{"compound": "Ir4FeBa2Ge3", "space_group": "P-4m2", "method": "LDA", "DOS within ~0.2 eV of E_F [states/eV per atom]": 0.617, "spin polarisation of the electronic states near the Fermi level [%]": -35.88, "maximum local spin moment [μ_B]": 3.014}
{"compound": "iron disilicide (FeSi2)", "space_group": "Fm-3m", "system": "biaxial ε_∥ = +0.5%, (111) plane", "method": "PBEsol", "DOS within ~0.2 eV of E_F [states/eV per atom]": 0.875, "Fermi-surface average of v_F [10⁵ m/s]": 4.051, "strain energy per atom [meV per atom]": 0.379, "average in-plane stress (tensile positive) [GPa]": 1.007}
{"compound": "TaWN2", "space_group": "P-6m2", "system": "-3.6% biaxial strain in the (0001) plane", "method": "r²SCAN", "DOS within ~0.2 eV of E_F [states/eV per atom]": 0.360, "Fermi-surface average of v_F [10⁵ m/s]": 6.230, "strain energy per atom [meV per atom]": 70.69, "average in-plane stress (tensile positive) [GPa]": -31.97}
{"compound": "Co3Nb3Ge2Si", "space_group": "P-62m", "method": "r²SCAN", "DOS within ~0.2 eV of E_F [states/eV per atom]": 0.636, "spin polarisation of the electronic states near the Fermi level [%]": 14.09, "maximum local spin moment [μ_B]": 0.735}
{"compound": "SnFe7", "space_group": "I4/mmm", "system": "lattice parameters set to Fe7Ge values", "method": "HSE06", "DOS within ~0.2 eV of E_F [states/eV per atom]": 0.473, "spin polarisation of the electronic states near the Fermi level [%]": -54.83, "maximum local spin moment [μ_B]": 3.083}
{"compound": "copper indium diselenide (CuInSe2)", "space_group": "R-3m", "system": "biaxial ε_∥ = +1.5%, (0001) plane", "method": "r²SCAN", "DOS within ~0.2 eV of E_F [states/eV per atom]": 0.452, "Fermi-surface average of v_F [10⁵ m/s]": 4.203, "strain energy per atom [meV per atom]": 3.714, "average in-plane stress (tensile positive) [GPa]": 1.915}
{"compound": "Pt5GeP", "space_group": "P4/mmm", "system": "on the lattice of Pt5SnP", "method": "r2SCAN+rVV10", "DOS within ~0.2 eV of E_F [states/eV per atom]": 0.435}
{"compound": "In2Bi6N", "space_group": "Fm-3m", "method": "AM05", "remark": "doubtful", "DOS within ~0.2 eV of E_F [states/eV per atom]": 0.593}
{"compound": "Ni6PtCo", "space_group": "P-6m2", "method": "HISS", "DOS within ~0.2 eV of E_F [states/eV per atom]": 0.241, "spin polarisation of the electronic states near the Fermi level [%]": -17.45, "maximum local spin moment [μ_B]": 2.018}
{"compound": "Mo3Ru", "space_group": "P2_1/m", "system": "pressurized to 3 GPa", "method": "SCAN", "DOS within ~0.2 eV of E_F [states/eV per atom]": 0.819}
{"compound": "AgPtIr2Mo4", "space_group": "Pmm2", "method": "optB88-vdW", "DOS within ~0.2 eV of E_F [states/eV per atom]": 0.588}
{"compound": "GaMgCo2Ir2Ti2", "space_group": "P-4m2", "method": "r²SCAN", "DOS within ~0.2 eV of E_F [states/eV per atom]": 0.321, "spin polarisation of the electronic states near the Fermi level [%]": 71.21, "G_H [GPa]": 82.82, "modulus of elasticity (Hill average) [GPa]": 215.8, "elastic stiffness c11 [GPa]": 316.1, "elastic stiffness c12 [GPa]": 85.48}
{"compound": "AgPd3AuNi", "space_group": "P-6m2", "method": "LAK", "DOS within ~0.2 eV of E_F [states/eV per atom]": 1.381, "spin polarisation of the electronic states near the Fermi level [%]": -77.11, "maximum local spin moment [μ_B]": 0.850}
{"compound": "Pt3GeS4", "space_group": "Pmm2", "method": "HSE06", "DOS within ~0.2 eV of E_F [states/eV per atom]": 0.418}
{"compound": "HgCd3S3Se", "space_group": "P4/mmm", "method": "TM", "DOS within ~0.2 eV of E_F [states/eV per atom]": 0.127}
{"compound": "Al3LaMg4", "space_group": "P4/mmm", "system": "biaxial ε_∥ = -1%, (100) plane", "method": "r²SCAN", "DOS within ~0.2 eV of E_F [states/eV per atom]": 0.351, "strain energy per atom [meV per atom]": 1.435, "average in-plane stress (tensile positive) [GPa]": -1.006}
{"compound": "barium titanium selenide (BaTiSe3)", "space_group": "Pm-3m", "method": "PBEsol", "DOS within ~0.2 eV of E_F [states/eV per atom]": 0.363, "G_H [GPa]": 29.10, "modulus of elasticity (Hill average) [GPa]": 76.33, "elastic stiffness c11 [GPa]": 109.2, "elastic stiffness c12 [GPa]": 46.57, "elastic stiffness c44 [GPa]": 27.71}
{"compound": "Ag7Ir", "space_group": "Fm-3m", "system": "pressurized to 6 GPa", "method": "LDA (VWN)", "DOS within ~0.2 eV of E_F [states/eV per atom]": 0.415}
{"compound": "SnAsSe2", "space_group": "P2_1/m", "method": "OFR2", "DOS within ~0.2 eV of E_F [states/eV per atom]": 0.207}
{"compound": "Ni3Pt2V3Mn2", "space_group": "P4/mmm", "method": "PBEsol", "DOS within ~0.2 eV of E_F [states/eV per atom]": 1.050, "spin polarisation of the electronic states near the Fermi level [%]": -12.20, "G_H [GPa]": 93.98, "modulus of elasticity (Hill average) [GPa]": 242.3, "elastic stiffness c11 [GPa]": 333.7, "elastic stiffness c12 [GPa]": 66.19}
{"compound": "rock-salt ScN", "space_group": "Fm-3m", "method": "PBEsol", "DOS within ~0.2 eV of E_F [states/eV per atom]": 0.031}
{"compound": "BiInAu3", "space_group": "P3m1", "system": "biaxial ε_∥ = +2%, (0001) plane", "method": "OFR2", "DOS within ~0.2 eV of E_F [states/eV per atom]": 0.338, "average in-plane stress (tensile positive) [GPa]": 2.036}
{"compound": "CuSiP2", "space_group": "I-42d", "method": "r²SCAN", "DOS within ~0.2 eV of E_F [states/eV per atom]": 0.542}
{"compound": "Rh4MnHf5", "space_group": "P4/mmm", "method": "HSE06", "remark": "doubtful", "DOS within ~0.2 eV of E_F [states/eV per atom]": 0.444}